r2SCAN+rVV10 predicts that the aluminum (111)/α-In₂Se₃ monolayer (tetrahedral indium down) junction has an unrelaxed separation energy per unit area of 0.329 J/m², an interlayer distance of 3.33 Å, a contact work function of 4.147 eV and a shift of the vacuum level caused by the 2D overlayer of 1.392 eV.
r2SCAN+rVV10 gives the tantalum (111)/antimonene monolayer junction (remark: the sheet didn't stay whole) an unrelaxed separation energy per unit area of 4.906 J/m², an interlayer distance of 1.123 Å, a contact work function of 3.935 eV and a shift of the vacuum level caused by the 2D overlayer of 0.668 eV.